First-principles data

When an O atom (bonded to 1 In and 2 Ga at 1.86 to 2.10 Å) in amorphous InGaZnO4 (cooled at 3 K/ps) (defect-free, quenched sample 7) is calculated with r2SCAN with semicore states (remark: such values missed their lab check; a learned potential made the glass), the ¹⁷O NMR quadrupolar coupling parameter C_Q is 4.78 MHz.